{"compound": "In-Ga-Zn oxide (amorphous, 2:1:1 metal atomic ratio)", "system": "Zn atom (bonded to 4 O; 3.01 Å from the defect) at interstitial H (charge -1; as H on metal; nearest metals In at 1.8 Å, In at 1.9 Å, Zn at 2.7 Å, Zn at 3.0 Å and In at 3.2 Å)", "method": "LAK on r2SCAN geometries", "remark": "such values missed their lab check; a learned potential made the glass; usually not the lowest form at this charge", "quadrupole coupling C_Q of ⁶⁷Zn [MHz]": 23.3}
{"compound": "amorphous Ga-Zn oxide (Ga:Zn = 1:2)", "system": "Zn atom (bonded to 4 O; 3.77 Å from the defect) at an O vacancy with one H 4.0 Å away (charge -1; as H on metal; the missing O was bonded to 1 Ga and 2 Zn; the metals nearest to the vacant site are Zn at 1.4 Å, Zn at 1.7 Å, Ga at 2.1 Å, Ga at 3.1 Å and Zn at 3.2 Å)", "method": "r2SCAN", "remark": "such values missed their lab check; a learned potential made the glass; metals trap two of the electrons, and in HSE06 such forms are almost never as stable as charge +1", "quadrupole coupling C_Q of ⁶⁷Zn [MHz]": 15.1, "field-gradient asymmetry η": 0.77}
{"compound": "amorphous In-Zn oxide (In:Zn = 1:1)", "system": "Zn atom (bonded to 4 O at 1.87 to 2.11 Å), defect-free, quenched sample 7", "method": "HSE06 on r2SCAN geometries", "remark": "such values missed their lab check; a learned potential made the glass", "quadrupole coupling C_Q of ⁶⁷Zn [MHz]": 36.4}
{"compound": "In-Ga-Zn oxide (amorphous, 5:1:3 metal atomic ratio)", "system": "Zn atom (bonded to 4 O; 2.98 Å from the defect) at an O vacancy (charge +2; the missing O was bonded to 2 In and 2 Zn; nearest metals In at 2.1 Å, Zn at 2.4 Å, In at 2.5 Å, Zn at 2.7 Å and Zn at 2.9 Å)", "method": "r2SCAN", "remark": "such values missed their lab check; a learned potential made the glass; includes a lasting rearrangement of the glass", "quadrupole coupling C_Q of ⁶⁷Zn [MHz]": -18.8, "field-gradient asymmetry η": 0.42}
{"compound": "amorphous In-Ga-Zn oxide (In:Ga:Zn = 2:1:3)", "system": "Zn atom (bonded to 4 O; 2.33 Å from the defect) at interstitial H (charge -1; as a hydroxyl; nearest metals Zn at 2.3 Å, Zn at 2.3 Å, Zn at 2.5 Å, Zn at 2.6 Å and Zn at 2.8 Å)", "method": "LAK on r2SCAN geometries", "remark": "such values missed their lab check; a learned potential made the glass; metals trap two of the electrons, and in HSE06 such forms are almost never as stable as charge +1; includes a lasting rearrangement of the glass", "quadrupole coupling C_Q of ⁶⁷Zn [MHz]": -29.4}
{"compound": "In-Ga-Zn oxide (amorphous, 5:1:6 metal atomic ratio)", "system": "Zn atom (bonded to 4 O; 3.31 Å from the defect) at an O vacancy holding two H (charge +2; as one H on metal and a hydroxyl; the missing O was bonded to 4 Zn; nearest metals Zn at 1.9 Å, Zn at 1.9 Å, Zn at 2.0 Å, Zn at 2.0 Å and Ga at 3.6 Å)", "method": "HSE06 on r2SCAN geometries", "remark": "such values missed their lab check; a learned potential made the glass", "quadrupole coupling C_Q of ⁶⁷Zn [MHz]": 22.9}
{"compound": "amorphous In-Zn-O with In:Zn = 1:3", "system": "Zn atom (bonded to 5 O; 3.81 Å from the defect) at interstitial H (charge -1; as H on metal; nearest metals Zn at 1.6 Å, In at 1.9 Å, Zn at 2.7 Å, Zn at 3.0 Å and Zn at 3.1 Å)", "method": "HSE06 on r2SCAN geometries", "remark": "such values missed their lab check; a learned potential made the glass; usually not the lowest form at this charge", "quadrupole coupling C_Q of ⁶⁷Zn [MHz]": 7.0}
{"compound": "amorphous Ga-Zn-O with Ga:Zn = 1:5", "system": "Zn atom (with a share of the trapped electrons; neighbours O at 1.94, 2.01 and 2.22 Å; nearest metal Zn at 2.32 Å; 2.02 Å from the defect) at an O vacancy holding one H (charge -1; as H on metal; the missing O was bonded to 5 Zn; nearest metals Zn at 2.0 Å, Zn at 2.0 Å, Zn at 2.2 Å, Zn at 2.4 Å and Zn at 2.5 Å)", "method": "r2SCAN", "remark": "such values missed their lab check; a learned potential made the glass; it may ionize in a larger cell; metals trap two of the electrons, and in HSE06 such forms are almost never as stable as charge +1", "quadrupole coupling C_Q of ⁶⁷Zn [MHz]": 24.9, "field-gradient asymmetry η": 0.66}
{"compound": "amorphous In-Ga-Zn oxide (In:Ga:Zn = 2:1:2)", "system": "Zn atom (bonded to 4 O; 3.04 Å from the defect) at interstitial H (charge -1; as H on metal; nearest metals Zn at 1.6 Å, Ga at 2.9 Å, In at 3.0 Å, Zn at 3.0 Å and In at 3.5 Å)", "method": "LAK on r2SCAN geometries", "remark": "such values missed their lab check; a learned potential made the glass; usually not the lowest form at this charge", "quadrupole coupling C_Q of ⁶⁷Zn [MHz]": -21.5}
{"compound": "In-Ga-Zn oxide (amorphous, 1:3:2 metal atomic ratio)", "system": "Zn atom (bonded to 4 O; 2.82 Å from the defect) at interstitial H (charge -1; as a hydroxyl; nearest metals Ga at 2.4 Å, Zn at 2.5 Å, In at 2.6 Å, Zn at 2.8 Å and Zn at 2.8 Å)", "method": "HSE06 on r2SCAN geometries", "remark": "such values missed their lab check; a learned potential made the glass; metals trap two of the electrons, and in HSE06 such forms are almost never as stable as charge +1", "quadrupole coupling C_Q of ⁶⁷Zn [MHz]": 36.7}
{"compound": "In-Ga-Zn oxide (amorphous, 1:3:6 metal atomic ratio)", "system": "Zn atom (bonded to 4 O; 2.62 Å from the defect) at an O vacancy holding one H (charge +1; as H on metal; the missing O was bonded to 1 Ga and 3 Zn; nearest metals Zn at 1.8 Å, Zn at 1.8 Å, Zn at 2.7 Å, Zn at 2.9 Å and Ga at 2.9 Å)", "method": "r2SCAN", "remark": "such values missed their lab check; a learned potential made the glass; includes a lasting rearrangement of the glass", "quadrupole coupling C_Q of ⁶⁷Zn [MHz]": 27.9, "field-gradient asymmetry η": 0.75}
{"compound": "amorphous In-Zn oxide (In:Zn = 2:1)", "system": "Zn atom (bonded to 4 O; 3.77 Å from the defect) at an O vacancy holding one H (charge +1; as H on metal; the missing O was bonded to 4 In; nearest metals In at 2.1 Å, In at 2.2 Å, In at 2.4 Å, In at 2.8 Å and Zn at 3.7 Å)", "method": "LAK on r2SCAN geometries", "remark": "such values missed their lab check; a learned potential made the glass; the structure isn't a minimum in HSE06", "quadrupole coupling C_Q of ⁶⁷Zn [MHz]": 18.4}
{"compound": "amorphous In-Zn oxide (In:Zn = 1:5)", "system": "Zn atom (bonded to 4 O at 1.91 to 2.06 Å), defect-free, quenched sample 5", "method": "r2SCAN", "remark": "such values missed their lab check; a learned potential made the glass", "quadrupole coupling C_Q of ⁶⁷Zn [MHz]": 16.1, "field-gradient asymmetry η": 0.21}
{"compound": "amorphous Ga-Zn-O with Ga:Zn = 1:1", "system": "Zn atom (bonded to 4 O at 1.90 to 2.18 Å), undefected host, quenched structure no. 4", "method": "r2SCAN", "remark": "such values missed their lab check; a learned potential made the glass", "quadrupole coupling C_Q of ⁶⁷Zn [MHz]": -33.5, "field-gradient asymmetry η": 0.40}
{"compound": "amorphous Ga-Zn-O with Ga:Zn = 5:1", "system": "Zn atom (bonded to 5 O; 3.14 Å from the defect) at an O vacancy (charge +2; the missing O was bonded to 3 Ga; nearest metals Ga at 2.2 Å, Ga at 2.5 Å, Ga at 2.6 Å, Ga at 3.1 Å and Zn at 3.1 Å)", "method": "r2SCAN", "remark": "such values missed their lab check; a learned potential made the glass", "quadrupole coupling C_Q of ⁶⁷Zn [MHz]": 9.3, "field-gradient asymmetry η": 0.10}
{"compound": "amorphous Ga-Zn oxide (Ga:Zn = 2:1)", "system": "Zn atom (bonded to 4 O; to 3 O without the defect; 2.30 Å from the defect) at interstitial H (charge -1; as a hydroxyl; nearest metals Zn at 2.3 Å, Ga at 2.5 Å, Ga at 3.1 Å, Zn at 3.4 Å and Ga at 3.4 Å)", "method": "LAK on r2SCAN geometries", "remark": "such values missed their lab check; a learned potential made the glass; metals trap two of the electrons", "quadrupole coupling C_Q of ⁶⁷Zn [MHz]": 14.3}